Relaxed structures from a DFT study of these cases:
- S on As's site with added H near the interface of Al2O3 on As-terminated In0.5Ga0.5As(001)
- S on As's site near the interface of Al2O3 on As-terminated In0.5Ga0.5As(001)

They can include metastable forms and reference structures, such as a clean host or a free molecule. Learned potentials proposed many of the starting structures, and made any amorphous part.

A periodic cell (Al58As55Ga24H4In24O81S, charge -1), relaxed in HSE06:
247
Lattice="11.849 0 0 0 11.7451 0 -0.5169 -0.4714 31.2563" pbc="T T T"
As 0.885 0.685 0.2
As 4.136 4.682 0.214
As 8.09 7.724 0.249
As 7.968 2.057 0.258
As 10.604 4.76 0.385
H 5.237 5.701 0.463
As 0.612 6.434 0.508
As 3.408 9.28 0.633
As 9.571 9.66 0.64
In 5.741 8.684 1.548
In 11.762 2.691 1.555
Ga 2.6 11.412 1.59
In 5.682 2.872 1.667
Ga 8.494 11.705 1.735
Ga 8.957 5.877 1.83
Ga 2.581 5.658 1.891
In 11.644 8.546 1.881
As 4.064 1.243 2.99
As 10.054 1.322 3.1
As 7.332 4.355 3.086
As 4.144 7.134 3.16
As 7.212 10.125 3.185
As 1.37 4.054 3.277
As 1.342 10.073 3.284
As 10.083 7.218 3.492
Ga 8.638 2.764 4.544
In 5.607 11.6 4.621
Ga 2.794 2.655 4.659
In 5.657 5.649 4.671
Ga 2.756 8.574 4.651
In 11.538 11.545 4.661
In 11.663 5.574 4.754
Ga 8.595 8.682 4.75
As 7.27 1.3 6.046
As 1.366 1.223 6.105
As 4.113 4.137 6.141
As 9.969 4.147 6.118
As 1.394 7.119 6.131
As 7.22 7.158 6.135
As 4.077 10.084 6.107
As 9.988 10.107 6.182
In 5.707 2.699 7.618
In 11.604 2.694 7.57
Ga 2.719 5.631 7.579
Ga 8.609 5.659 7.558
In 5.649 8.63 7.619
In 11.61 8.576 7.595
Ga 2.708 11.508 7.598
Ga 8.613 11.591 7.576
As 1.308 4.201 9.028
As 4.061 7.107 9.033
As 9.99 7.087 9.02
As 7.263 10.117 9.036
As 4.09 1.228 9.054
As 10.009 1.249 9.051
As 7.258 4.218 9.065
As 1.349 10.048 9.062
Ga 2.69 2.725 10.458
Ga 8.651 2.742 10.494
In 5.622 5.663 10.543
Ga 2.697 8.542 10.524
Ga 8.63 8.597 10.451
In 11.607 11.522 10.536
In 11.527 5.606 10.55
In 5.699 11.549 10.574
As 1.341 1.31 11.944
As 7.206 7.194 11.93
As 4.123 9.988 11.944
As 10.027 9.987 11.925
As 7.326 1.309 11.995
As 4.006 4.173 11.972
As 1.286 7.076 11.973
As 9.977 4.109 12.057
Ga 8.512 5.661 13.328
Ga 2.762 11.534 13.282
In 5.65 2.742 13.421
Ga 8.764 11.533 13.376
Ga 2.576 5.574 13.472
In 11.574 8.54 13.489
In 11.594 2.626 13.593
In 5.683 8.604 13.571
S 6.973 4.492 14.726
As 1.386 10.152 14.747
As 4.128 1.164 14.812
As 9.862 7.01 14.851
As 3.91 7.098 14.865
As 7.346 10.207 14.853
As 10.04 1.096 14.992
As 1.276 4.155 15.107
Ga 8.979 3.274 16.149
Ga 8.723 8.707 16.253
Ga 2.804 8.839 16.264
Ga 2.723 2.478 16.38
In 5.722 -0.167 16.458
In 5.393 5.733 16.495
In 11.403 5.672 16.504
In -0.138 11.434 16.484
As 0.683 7.919 17.415
As 6.56 7.918 17.521
H 8.545 0.569 17.627
As 7.399 1.573 17.622
As 2.061 0.503 17.713
As 4.555 3.523 17.655
As 10.588 9.418 17.821
As 4.663 9.566 17.828
As 10.083 4.627 18.515
H 0.987 7.625 18.87
Al 3.109 4.008 19.431
O 9.709 -0.138 19.775
O 1.536 4.739 19.829
O 0.063 2.093 19.931
O 7.02 5.963 19.917
Al 6.989 7.888 19.935
Al 1.592 1.102 20.004
Al -0.057 3.893 19.994
Al 7.476 1.825 20.067
Al 8.795 5.836 20.112
O 7.009 9.675 20.162
O 4.569 0.363 20.342
Al 10.43 1.252 20.416
O 2.834 2.495 20.472
O 9.112 2.457 20.541
O 8.806 7.622 20.525
Al 8.403 10.745 20.457
O 3.934 5.205 20.572
Al 5.711 10.874 20.633
O 6.112 2.815 20.735
Al 4.518 1.971 20.792
O 7.198 0.241 20.885
Al 5.581 5.787 20.902
Al 2.249 5.889 21.08
O 5.529 7.556 21.124
O 1.126 -0.047 21.241
O 2.702 7.581 21.423
O 0.476 6.406 21.64
O 8.855 5.021 21.725
O 11.329 3.776 21.799
Al 9.839 8.376 21.801
O -0.275 8.925 21.858
O 9.179 10.044 21.922
Al 4.218 8.365 22.023
O 4.819 10.078 22.035
Al 9.341 3.351 22.109
O 10.522 1.045 22.244
Al 0.688 10.454 22.324
O 6.296 5.144 22.44
Al 1.128 7.906 22.38
O 4.425 2.695 22.516
Al 6.214 3.338 22.489
O 2.127 4.879 22.59
O 7.825 2.576 22.721
Al 0.309 5.058 22.724
Al 2.837 3.35 22.942
Al 7.949 5.934 22.978
O 1.963 9.468 23.019
Al 9.835 11.279 22.99
O 9.269 7.242 23.081
Al -0.358 2.162 23.282
O 1.367 2.543 23.383
Al 4.857 11.017 23.597
O 4.136 7.772 23.734
O 11.392 10.856 23.708
O 5.946 0.787 23.776
O 10.093 3.143 23.797
O 8.541 0.022 24.043
Al 7.53 1.491 24.068
O 1.277 7.38 24.096
O 3.598 0.556 24.154
O 7.08 7.038 24.323
O 6.116 3.201 24.35
O 8.311 4.912 24.449
O -0.31 5.236 24.389
O 6.186 10.044 24.389
Al 4.7 1.962 24.5
Al 2.615 8.642 24.548
O 3.319 3.343 24.716
Al 5.391 7.226 24.834
Al 8.808 7.636 24.767
O -0.005 1.477 24.933
O 9.062 9.304 24.878
O 3.811 10.014 24.851
Al 9.975 4.475 25.016
Al 7.797 10.411 24.983
Al 6.673 4.688 25.131
Al -0.123 -0.208 25.306
Al 1.551 2.397 25.266
O 5.107 5.53 25.329
Al 0.859 6.212 25.355
Al 3.043 -0.276 25.678
O 7.949 1.708 25.835
Al 3.625 4.66 25.898
O 1.345 10.768 25.865
O 2.49 5.936 25.986
O 9.676 6.746 25.986
Al 5.365 9.903 26.007
O 2.491 1.307 26.32
O 4.991 1.964 26.313
O 1.04 3.663 26.319
O 2.261 8.479 26.306
O 5.339 8.146 26.354
O 10.399 0.123 26.475
O 9.889 3.531 26.519
Al 9.585 1.742 26.613
O 7.101 10.342 26.616
Al 6.603 2.365 26.786
O 6.818 4.129 26.779
O 4.408 11.112 26.915
O 0.345 6.766 26.963
Al 10.593 7.552 27.268
O 11.161 9.255 27.261
Al 1.147 9.582 27.307
O 3.558 3.866 27.511
Al 2.187 7.038 27.497
Al 3.541 2.04 27.573
Al 10.675 10.854 27.946
Al 1.144 3.654 28.042
Al 5.226 7.651 28.078
Al 7.739 10.029 28.236
O 3.858 6.551 28.278
O 8.456 8.456 28.306
O 0.524 11.129 28.344
O 6.946 2.042 28.448
O 9.42 1.952 28.394
Al 9.721 3.734 28.368
Al 6.775 4.874 28.373
O 6.606 6.609 28.437
O 1.811 8.493 28.644
O 1.9 2.128 28.667
O -0.457 4.116 28.731
O 1.72 5.298 28.749
O 9.098 11.122 28.689
Al 4.793 11.224 28.673
O 8.479 4.945 28.784
O 4.732 9.178 28.833
O 4.505 1.345 28.928
O 10.37 6.77 28.863
Al 3.638 4.913 29.018
O 6.597 11.167 29.036
Al 8.462 6.874 29.102
Al 8.043 0.807 29.205
O 3.025 11.065 29.25
O 5.467 4.119 29.266
Al -0.044 5.754 29.349
Al 1.582 0.451 29.366
Al 3.077 9.301 29.605
Al 5.716 2.369 29.716
H 9.476 9.41 30.47

A periodic cell (Al58As55Ga24H5In24O81S, charge +1, net moment 1 μB), relaxed in r2SCAN:
248
Lattice="11.849 0 0 0 11.7451 0 -0.5169 -0.4714 31.2563" pbc="T T T"
As 0.899 0.727 0.213
As 4.126 4.713 0.221
As 7.95 2.07 0.264
As 8.096 7.743 0.252
As 10.622 4.831 0.408
H 5.236 5.732 0.432
As 0.647 6.495 0.511
As 3.44 9.345 0.642
As 9.577 9.7 0.643
In 11.778 2.748 1.554
In 5.767 8.72 1.551
Ga 2.617 11.464 1.597
In 5.696 2.932 1.683
Ga 8.503 0.001 1.75
Ga 2.598 5.712 1.908
Ga 8.975 5.941 1.854
In 11.664 8.608 1.883
As 4.069 1.304 3.002
As 10.06 1.386 3.107
As 7.353 4.42 3.101
As 4.155 7.192 3.178
As 7.222 10.174 3.204
As 1.386 4.108 3.291
As 1.363 10.133 3.297
As 10.1 7.288 3.509
Ga 8.654 2.837 4.55
In 5.618 11.665 4.622
Ga 2.813 2.72 4.664
In 5.678 5.715 4.68
Ga 2.774 8.64 4.658
In 11.555 11.616 4.657
In 11.682 5.639 4.755
Ga 8.616 8.756 4.754
As 1.385 1.292 6.114
As 7.282 1.374 6.051
As 9.976 4.234 6.136
As 1.411 7.189 6.141
As 7.242 7.235 6.146
As 4.083 10.159 6.123
As 4.123 4.207 6.152
As 9.998 10.186 6.19
Ga 8.626 -0.067 7.562
In 5.719 2.771 7.616
In 11.62 2.772 7.556
Ga 2.74 5.706 7.57
Ga 8.63 5.761 7.567
In 5.67 8.712 7.616
In 11.626 8.658 7.586
Ga 2.718 11.585 7.603
As 10.016 1.333 9.047
As 1.332 4.275 9.023
As 4.068 7.193 9.03
As 7.28 10.217 9.041
As 4.095 1.31 9.073
As 7.283 4.296 9.063
As 9.992 7.212 9.053
As 1.357 10.131 9.077
In 11.605 -0.136 10.526
Ga 2.691 2.803 10.456
Ga 8.674 2.828 10.47
In 11.553 5.699 10.509
In 5.648 5.751 10.505
Ga 2.708 8.624 10.509
Ga 8.65 8.754 10.478
In 5.706 -0.12 10.577
As 7.222 7.303 11.903
As 1.33 1.395 11.958
As 7.354 1.408 12
As 10.004 4.194 12.035
As 4.013 4.279 11.951
As 1.29 7.167 11.96
As 4.118 10.067 11.951
As 10.018 10.164 12.016
Ga 8.611 5.823 13.228
Ga 2.732 -0.15 13.266
In 5.612 2.786 13.349
Ga 2.586 5.671 13.43
Ga 8.724 -0.037 13.481
In 11.574 8.623 13.471
In -0.213 2.781 13.59
In 5.7 8.686 13.55
S 6.92 4.706 14.632
As 4.096 1.239 14.777
As 3.916 7.166 14.829
As 1.362 10.227 14.756
As 9.879 7.089 14.862
As 7.363 10.274 14.881
As 10.138 1.276 15.135
As 1.344 4.248 15.107
H 7.859 3.945 15.507
Ga 2.795 8.877 16.22
Ga 8.731 8.768 16.28
In 5.584 -0.205 16.378
Ga 2.745 2.539 16.381
In 11.483 5.758 16.463
In 5.277 5.829 16.578
In -0.094 11.462 16.591
Ga 8.882 2.784 16.686
As 0.708 7.957 17.455
As 6.549 7.962 17.497
As 4.586 3.549 17.648
As 2.116 0.56 17.726
H 8.337 0.181 17.813
As 7.298 1.29 17.846
As 4.61 9.575 17.828
As 10.591 9.438 17.89
As 10.047 4.5 18.309
H 1.029 7.655 18.905
Al 3.078 3.953 19.41
O 9.674 -0.23 19.751
O 1.473 4.666 19.754
O 6.916 5.901 19.82
Al -0.095 3.76 19.903
Al 6.949 7.851 19.9
Al 1.611 1.049 20.029
O 0.045 1.975 19.959
Al 8.667 5.712 19.996
O 6.987 9.633 20.155
O 4.6 0.323 20.333
Al 7.49 1.738 20.275
O 8.807 7.491 20.396
Al 10.453 1.071 20.515
O 9.167 2.343 20.543
O 2.825 2.45 20.462
O 3.874 5.161 20.541
Al 8.399 10.669 20.509
O 6.086 2.772 20.736
Al 5.717 10.828 20.704
Al 4.5 1.92 20.823
Al 5.516 5.759 20.877
O 7.208 0.152 21.035
Al 2.184 5.838 21.037
O 5.495 7.529 21.084
O 1.188 -0.113 21.255
O 2.683 7.517 21.403
O 11.201 3.858 21.628
O 8.776 4.966 21.624
O 0.43 6.391 21.59
Al 9.891 8.243 21.66
O -0.258 8.897 21.824
O 9.177 9.868 21.879
Al 9.368 3.332 22.041
Al 4.183 8.321 22.023
O 4.795 10.031 22.05
O 10.551 0.767 22.293
O 6.264 5.137 22.406
Al 1.127 7.862 22.375
Al 0.698 10.414 22.355
O 4.382 2.673 22.515
Al 6.18 3.34 22.478
O 2.035 4.795 22.522
O 7.808 2.564 22.644
Al 0.224 5.014 22.65
Al 2.758 3.283 22.934
Al 7.949 5.909 22.938
O 9.326 7.167 22.99
O 1.984 9.407 23.019
Al 9.771 10.85 23.223
Al 11.445 1.877 23.359
O 1.28 2.458 23.372
Al 4.826 10.981 23.609
O 5.918 0.763 23.74
O 10.118 3.016 23.703
O 4.139 7.718 23.726
O 11.45 10.722 23.809
O 8.511 0.03 24.014
Al 7.508 1.482 24.016
O 1.264 7.313 24.081
O 3.569 0.519 24.152
O 7.124 7.087 24.218
O 6.121 3.163 24.318
O -0.37 5.182 24.335
O 8.328 4.863 24.403
O 6.175 10.031 24.396
Al 4.675 1.932 24.483
O 9.097 9.448 24.533
Al 8.847 7.727 24.624
Al 2.615 8.576 24.566
O 3.274 3.316 24.696
Al 5.435 7.197 24.797
Al 9.981 4.318 24.93
O 3.803 9.967 24.865
O -0.02 1.384 25.029
Al 7.762 10.46 24.983
Al 6.704 4.618 25.137
Al 1.521 2.365 25.282
O 5.155 5.496 25.296
Al 0.837 6.122 25.329
Al -0.115 -0.31 25.401
Al 3.05 -0.308 25.699
O 7.923 1.665 25.813
Al 3.648 4.64 25.87
O 1.382 10.728 25.932
O 2.486 5.891 25.953
O 9.606 6.956 25.952
Al 5.364 9.853 26.015
O 2.487 1.287 26.322
O 4.977 1.954 26.293
O 0.984 3.657 26.294
O 5.367 8.096 26.331
O 2.264 8.426 26.323
O 10.333 0.022 26.487
O 9.879 3.46 26.468
Al 9.559 1.663 26.609
O 7.154 10.262 26.616
Al 6.591 2.31 26.797
O 6.837 4.075 26.778
O 0.316 6.717 26.917
O 4.446 11.102 26.902
Al 10.598 7.548 27.257
O 11.168 9.245 27.266
Al 1.162 9.543 27.343
O 3.549 3.851 27.488
Al 2.165 6.973 27.493
Al 3.528 2.03 27.574
Al 1.119 3.648 28.025
Al 10.655 10.817 28.002
Al 5.231 7.613 28.063
Al 9.715 3.697 28.326
O 3.861 6.514 28.252
Al 7.728 10.005 28.279
O 9.41 1.918 28.382
Al 6.778 4.836 28.372
O 6.614 6.573 28.431
O 8.446 8.447 28.359
O 0.499 11.121 28.371
O 6.933 2.008 28.459
O 1.885 2.127 28.653
O 11.371 4.095 28.722
O 1.701 5.296 28.719
O 1.795 8.437 28.665
O 9.083 11.102 28.745
Al 4.78 11.206 28.672
O 8.487 4.905 28.773
O 10.362 6.749 28.845
O 4.723 9.147 28.803
O 4.487 1.326 28.927
Al 3.643 4.889 29.009
O 6.578 11.152 29.035
Al 8.462 6.848 29.105
Al 8.033 0.791 29.234
O 3 11.033 29.203
O 5.453 4.09 29.251
Al 1.572 0.448 29.365
Al -0.068 5.732 29.365
Al 3.074 9.269 29.596
Al 5.7 2.346 29.729
H 9.491 9.436 30.474

A periodic cell (Al58As55Ga24H5In24O81S, charge +1, net moment 1 μB), relaxed in r2SCAN:
248
Lattice="11.849 0 0 0 11.7451 0 -0.5169 -0.4714 31.2563" pbc="T T T"
As 0.933 0.724 0.233
As 7.949 2.057 0.236
As 4.126 4.672 0.185
As 8.155 7.698 0.262
As 10.645 4.811 0.383
H 5.216 5.715 0.387
As 0.66 6.484 0.448
As 9.606 9.685 0.625
As 4.009 9.924 0.646
In 11.799 2.755 1.565
Ga 8.542 -0.005 1.735
In 5.747 2.95 1.666
In 5.978 8.601 1.694
Ga 2.626 11.648 1.74
Ga 2.586 5.658 1.851
Ga 9.039 5.913 1.874
In 11.683 8.58 1.864
As 4.159 1.365 3.082
As 10.096 1.375 3.099
As 7.406 4.412 3.102
As 4.128 7.197 3.103
As 1.419 4.102 3.302
As 1.426 10.096 3.258
As 7.332 10.185 3.269
As 10.162 7.273 3.522
Ga 8.709 2.82 4.579
In 5.734 5.748 4.646
In 11.623 11.613 4.645
Ga 2.867 2.758 4.714
Ga 2.829 8.647 4.681
In 5.687 11.654 4.673
In 11.739 5.635 4.791
Ga 8.713 8.751 4.808
As 1.452 1.279 6.115
As 7.359 1.356 6.083
As 7.305 7.226 6.147
As 4.153 10.134 6.141
As 4.202 4.244 6.151
As 10.045 4.204 6.152
As 1.486 7.177 6.157
As 10.106 10.178 6.213
Ga 8.713 -0.097 7.607
In 11.696 2.748 7.6
In 5.788 2.773 7.633
Ga 2.818 5.703 7.613
Ga 8.689 5.726 7.585
In 11.71 8.641 7.635
Ga 2.786 11.57 7.625
In 5.744 8.688 7.656
As 4.178 1.288 9.076
As 10.092 1.31 9.078
As 1.431 4.249 9.052
As 7.35 4.278 9.084
As 4.155 7.167 9.069
As 10.069 7.163 9.055
As 1.449 10.109 9.101
As 7.371 10.166 9.073
Ga 2.798 2.772 10.509
Ga 8.735 2.803 10.51
In 11.635 5.665 10.546
Ga 8.73 8.67 10.527
In 5.793 -0.145 10.599
In 5.725 5.719 10.566
Ga 2.797 8.599 10.554
In -0.159 11.58 10.559
As 1.423 1.361 11.976
As 7.438 1.353 12.018
As 10.101 4.148 12.047
As 4.141 4.222 12.026
As 1.389 7.125 11.99
As 7.322 7.208 11.988
As 4.225 10.025 11.979
As 10.107 10.099 12.003
Ga 2.83 -0.183 13.282
Ga 8.696 5.69 13.346
Ga 8.902 -0.051 13.492
In 5.791 2.764 13.466
Ga 2.681 5.622 13.478
In -0.173 8.605 13.491
In -0.209 2.642 13.63
In 5.786 8.622 13.605
As 4.155 1.233 14.8
As 1.455 10.217 14.783
S 7.246 4.445 14.863
As 4.025 7.085 14.902
As 9.959 7.091 14.872
As 7.468 10.251 14.857
As 1.371 4.182 15.086
As 10.011 1.355 15.169
Ga 2.881 8.851 16.242
In 5.698 -0.214 16.333
Ga 8.802 8.762 16.316
Ga 2.715 2.47 16.404
In -0.251 5.782 16.436
In -0.145 -0.22 16.481
In 5.465 5.72 16.642
Ga 8.083 3.665 17.045
As 0.787 7.978 17.47
As 6.597 7.972 17.519
H 8.613 0.717 17.572
As 2.072 0.52 17.75
As 7.317 1.47 17.741
As 4.473 3.489 17.725
H 7.142 4.78 17.684
As 4.688 9.615 17.834
As 10.676 9.465 17.887
As 10.062 4.661 18.31
H 1.102 7.655 18.917
Al 2.993 3.975 19.448
O 9.564 -0.221 19.712
O 1.396 4.683 19.772
O -0.012 1.962 19.95
Al -0.161 3.747 19.881
O 6.888 5.941 19.889
Al 6.9 7.865 19.928
Al 8.653 5.775 20.011
Al 1.563 1.044 20.052
Al 7.451 1.76 20.184
O 6.915 9.636 20.194
O 4.499 0.366 20.3
O 8.764 7.542 20.426
Al 10.38 1.062 20.471
O 9.122 2.356 20.512
Al 8.311 10.685 20.513
O 2.731 2.51 20.644
O 3.815 5.178 20.568
Al 5.607 10.842 20.627
Al 4.487 1.978 20.75
O 6.082 2.816 20.7
Al 5.464 5.774 20.905
O 7.107 0.188 20.95
Al 2.116 5.857 21.056
O 5.425 7.541 21.104
O 1.149 -0.114 21.28
O 2.611 7.532 21.429
O 11.148 3.852 21.607
O 8.75 4.981 21.624
O 0.369 6.399 21.624
Al 9.841 8.277 21.68
O -0.309 8.91 21.863
O 9.125 9.905 21.879
Al 9.325 3.333 22.013
Al 4.115 8.339 22.026
O 4.711 10.055 22.018
O 10.489 0.753 22.259
O 6.229 5.141 22.429
Al 1.063 7.857 22.421
Al 0.663 10.413 22.372
O 4.404 2.655 22.496
Al 6.166 3.34 22.456
O 1.977 4.768 22.512
O 7.781 2.563 22.637
Al 0.174 4.993 22.64
Al 2.7 3.196 22.721
Al 7.922 5.916 22.932
O 9.29 7.18 23
O 1.927 9.399 23.062
Al 9.744 10.896 23.198
Al 11.403 1.854 23.326
O 1.237 2.413 23.305
Al 4.785 10.98 23.581
O 5.883 0.745 23.747
O 10.082 2.997 23.677
O 4.09 7.723 23.731
O 11.415 10.761 23.813
O 8.469 0.036 24.005
Al 7.464 1.489 24.006
O 3.524 0.511 24.121
O 1.219 7.298 24.128
O 7.091 7.077 24.23
O 6.107 3.147 24.312
O 11.434 5.164 24.328
Al 4.626 1.94 24.424
O 8.304 4.862 24.392
O 6.129 10.007 24.366
O 9.063 9.452 24.539
O 3.218 3.295 24.611
Al 8.811 7.733 24.63
Al 2.574 8.563 24.589
Al 5.395 7.189 24.78
Al 9.944 4.292 24.897
O 3.761 9.965 24.865
Al 7.714 10.455 24.949
O -0.052 1.418 25.021
Al 6.671 4.623 25.101
Al 1.521 2.395 25.199
O 5.115 5.483 25.267
Al 0.819 6.046 25.342
Al -0.13 -0.277 25.397
Al 3.011 -0.3 25.674
O 7.898 1.661 25.803
Al 3.605 4.611 25.796
O 2.49 5.905 25.951
O 9.569 6.968 25.963
Al 5.319 9.85 25.988
O 1.346 10.735 25.954
O 0.989 3.707 26.225
O 2.443 1.302 26.281
O 4.935 1.955 26.257
O 5.332 8.09 26.318
O 9.859 3.451 26.445
O 2.238 8.436 26.365
O 10.318 0.024 26.483
Al 9.533 1.658 26.583
O 7.106 10.267 26.591
O 6.811 4.079 26.748
Al 6.553 2.316 26.752
O 0.302 6.676 26.941
O 4.408 11.105 26.888
Al 10.592 7.538 27.236
O 11.151 9.231 27.283
O 3.518 3.844 27.441
Al 1.136 9.549 27.367
Al 3.503 2.025 27.522
Al 2.16 6.961 27.488
Al 1.108 3.648 27.967
Al 5.221 7.601 28.04
Al 10.618 10.809 27.987
Al 9.695 3.695 28.289
Al 6.759 4.821 28.342
O 3.846 6.517 28.266
Al 7.679 10.017 28.253
O 9.38 1.919 28.362
O 6.894 2.011 28.422
O 6.597 6.558 28.42
O 8.375 8.459 28.382
O 0.454 11.115 28.397
O 1.846 2.123 28.613
Al 4.751 11.22 28.645
O 11.356 4.1 28.666
O 1.699 5.278 28.694
O 1.767 8.419 28.715
O 9.045 11.103 28.723
O 8.466 4.894 28.757
O 10.325 6.753 28.827
O 4.703 9.13 28.791
O 4.442 1.328 28.903
Al 3.628 4.869 28.964
O 6.538 11.166 29.016
Al 8.431 6.841 29.064
Al 8.007 0.803 29.193
O 5.425 4.083 29.218
O 2.964 11.018 29.176
Al 1.548 0.456 29.345
Al -0.077 5.74 29.287
Al 3.07 9.26 29.563
Al 5.667 2.34 29.694
H 9.501 9.398 30.447

A periodic cell (Al58As55Ga24H5In24O81S, charge +2), relaxed in r2SCAN:
248
Lattice="11.849 0 0 0 11.7451 0 -0.5169 -0.4714 31.2563" pbc="T T T"
As 0.916 0.712 0.231
As 4.138 4.705 0.224
As 7.958 2.062 0.264
As 8.117 7.731 0.266
As 10.644 4.824 0.416
H 5.248 5.726 0.423
As 0.668 6.489 0.515
As 3.464 9.333 0.643
As 9.601 9.69 0.647
In 5.795 8.713 1.547
In 11.802 2.741 1.56
Ga 2.645 11.451 1.602
Ga 8.523 -0.008 1.75
In 5.723 2.926 1.686
Ga 2.621 5.705 1.915
Ga 9.003 5.927 1.867
In 11.693 8.602 1.886
As 4.104 1.29 3.008
As 10.086 1.374 3.114
As 7.386 4.402 3.12
As 4.186 7.185 3.184
As 7.252 10.159 3.211
As 1.415 4.096 3.299
As 1.397 10.119 3.31
As 10.137 7.275 3.516
Ga 8.691 2.815 4.569
In 5.654 11.653 4.626
Ga 2.85 2.706 4.662
In 5.712 5.707 4.682
Ga 2.811 8.626 4.67
In 11.588 11.607 4.659
In 11.72 5.631 4.762
Ga 8.651 8.738 4.753
As 1.428 1.276 6.12
As 7.325 1.34 6.076
As 4.128 10.143 6.14
As 4.166 4.189 6.156
As 10.025 4.218 6.153
As 1.456 7.167 6.163
As 7.287 7.217 6.154
As 10.041 10.16 6.193
In 5.764 2.757 7.617
In 11.685 2.764 7.565
Ga 2.797 5.683 7.581
Ga 8.674 5.742 7.571
In 11.671 8.644 7.591
In 5.725 8.697 7.621
Ga 2.762 11.572 7.608
Ga 8.67 11.628 7.575
As 10.07 1.302 9.03
As 4.139 7.166 9.044
As 4.148 1.293 9.087
As 1.414 4.247 9.059
As 7.33 4.28 9.071
As 10.04 7.193 9.07
As 1.411 10.109 9.09
As 7.336 10.163 9.092
Ga 8.723 2.783 10.434
In 11.656 -0.145 10.516
Ga 2.782 2.782 10.502
In 5.708 5.729 10.532
In 11.618 5.687 10.498
Ga 2.782 8.603 10.499
Ga 8.696 8.68 10.535
In 5.753 -0.138 10.58
As 1.393 1.363 11.971
As 7.391 1.409 11.994
As 10.086 4.122 11.985
As 4.126 4.255 12.032
As 1.375 7.14 11.957
As 7.302 7.188 12.024
As 4.186 10.036 11.966
As 10.049 10.177 12.025
Ga 2.81 -0.163 13.266
Ga 8.649 5.582 13.289
Ga 2.667 5.66 13.449
In -0.132 8.713 13.383
Ga 8.774 0.01 13.472
In 5.776 2.814 13.471
In -0.143 2.77 13.575
In 5.745 8.64 13.569
As 10.21 6.872 14.649
As 4.153 1.25 14.767
As 1.416 10.265 14.787
As 3.99 7.132 14.878
As 7.367 10.332 14.859
S 7.354 4.371 15.031
As 10.111 1.38 15.136
As 1.413 4.225 15.114
H 9.124 7.592 15.489
Ga 2.842 8.879 16.228
In 5.587 -0.175 16.396
Ga 2.8 2.521 16.374
Ga 8.705 2.933 16.514
In -0.089 -0.197 16.58
In -0.232 5.711 16.552
In 5.429 5.746 16.554
Ga 8.588 9.106 16.561
As 0.738 7.983 17.469
As 6.518 7.996 17.543
H 8.405 0.407 17.744
As 2.131 0.56 17.732
As 4.59 3.543 17.687
As 7.266 1.417 17.804
As 4.593 9.619 17.852
As 10.658 9.508 17.951
As 9.969 4.527 18.24
H 1.041 7.706 18.928
Al 3.033 3.97 19.404
O 9.628 -0.225 19.722
O 1.418 4.679 19.718
O 6.869 5.925 19.818
O 0.006 1.975 19.917
Al -0.147 3.757 19.864
Al 6.912 7.873 19.94
Al 1.582 1.063 20.026
Al 8.619 5.737 19.99
O 6.949 9.655 20.172
O 4.564 0.348 20.314
Al 7.456 1.788 20.271
O 2.783 2.466 20.445
O 8.773 7.512 20.392
Al 10.417 1.073 20.497
O 9.143 2.361 20.513
O 3.826 5.182 20.524
Al 8.361 10.693 20.52
O 6.045 2.803 20.725
Al 5.675 10.855 20.707
Al 4.46 1.944 20.815
Al 5.468 5.774 20.88
O 7.17 0.189 20.993
Al 2.137 5.853 21.025
O 5.454 7.545 21.091
O 1.151 -0.105 21.239
O 2.645 7.529 21.395
O 11.154 3.888 21.578
O 8.736 4.98 21.605
O 0.391 6.407 21.579
Al 9.862 8.255 21.665
O -0.289 8.912 21.823
O 9.148 9.883 21.872
Al 9.34 3.345 22.021
Al 4.136 8.342 22.03
O 4.757 10.052 22.047
O 10.519 0.777 22.272
O 6.227 5.15 22.399
Al 1.095 7.872 22.377
Al 0.673 10.426 22.352
O 4.342 2.692 22.503
Al 6.144 3.353 22.474
O 1.99 4.795 22.497
O 7.777 2.57 22.615
Al 0.181 5.02 22.63
Al 2.72 3.295 22.939
Al 7.915 5.917 22.937
O 9.296 7.174 22.985
O 1.96 9.416 23.012
Al 9.741 10.847 23.232
Al 11.412 1.868 23.361
O 1.243 2.461 23.366
Al 4.796 10.992 23.613
O 5.885 0.778 23.713
O 10.098 3.031 23.676
O 4.107 7.724 23.724
O 11.426 10.743 23.802
O 8.48 0.041 24.001
Al 7.475 1.495 24.003
O 1.234 7.324 24.078
O 3.541 0.527 24.152
O 7.096 7.095 24.211
O 6.099 3.166 24.307
O -0.398 5.188 24.32
O 8.3 4.864 24.391
O 6.149 10.051 24.397
Al 4.646 1.939 24.481
O 9.071 9.46 24.521
Al 8.819 7.735 24.624
Al 2.586 8.583 24.57
O 3.245 3.323 24.691
Al 5.405 7.197 24.793
Al 9.956 4.322 24.919
O 3.776 9.972 24.863
O -0.057 1.391 25.034
Al 7.737 10.474 24.985
Al 6.68 4.617 25.138
Al 1.489 2.369 25.283
O 5.131 5.495 25.291
Al 0.811 6.124 25.323
Al -0.14 -0.307 25.406
Al 3.025 -0.303 25.701
O 7.896 1.667 25.802
Al 3.622 4.644 25.871
O 2.462 5.896 25.944
O 9.582 6.964 25.948
O 1.357 10.73 25.93
Al 5.34 9.855 26.016
O 2.461 1.293 26.319
O 4.954 1.96 26.287
O 0.957 3.665 26.29
O 5.345 8.096 26.325
O 2.24 8.43 26.325
O 10.301 0.015 26.481
O 9.855 3.459 26.453
Al 9.534 1.661 26.6
O 7.134 10.256 26.616
Al 6.569 2.308 26.798
O 6.819 4.074 26.777
O 0.292 6.718 26.911
O 4.425 11.108 26.899
Al 10.575 7.549 27.258
O 11.148 9.246 27.266
Al 1.14 9.545 27.348
O 3.523 3.851 27.486
Al 2.14 6.973 27.492
Al 3.504 2.031 27.575
Al 1.099 3.649 28.022
Al 10.632 10.816 28.002
Al 5.213 7.61 28.058
O 3.841 6.512 28.245
Al 9.696 3.696 28.314
Al 7.709 10.001 28.281
O 9.388 1.917 28.37
Al 6.761 4.837 28.371
O 6.596 6.574 28.435
O 8.433 8.444 28.361
O 0.475 11.126 28.37
O 6.912 2.005 28.459
O 1.863 2.126 28.652
O 11.35 4.094 28.717
O 1.681 5.296 28.718
O 1.774 8.437 28.668
O 9.064 11.099 28.748
Al 4.761 11.205 28.669
O 8.47 4.902 28.773
O 10.347 6.746 28.848
O 4.707 9.147 28.793
O 4.467 1.326 28.925
Al 3.625 4.889 29.007
O 6.558 11.152 29.033
Al 8.449 6.845 29.108
Al 8.014 0.787 29.23
O 5.434 4.087 29.244
O 2.981 11.029 29.199
Al 1.556 0.446 29.365
Al -0.087 5.726 29.371
Al 3.061 9.264 29.593
Al 5.679 2.345 29.729
H 9.513 9.419 30.476
